interstitial O near the a-SiO2/a-InGaZnO4 interface, 1.7 Å into the amorphous InGaZnO4 from interface 2, bonded to 1 O at charge +2, bonded to 1 Ga + 1 In + 1 Zn at charge -2 by r²SCAN (remark: one site in one model; the glass itself may hold the carrier; the same calculation in HSE06 missed its lab check) → transition level above valence band of amorphous InGaZnO4 (+1/0) 0.23 eV
interstitial H near the a-Al2O3/a-InGaZnO4 interface, z = 5.2 Å into a-Al2O3 (z = 0 at interface 2), nearest bonded atoms 1 O at q = +1 and 3 Al at q = -1 by HISS (remark: one site in one model; one charge is only metastable; the same calculation in HSE06 missed its lab check) → transition level above valence band of amorphous InGaZnO4 (+1/0) 6.31 eV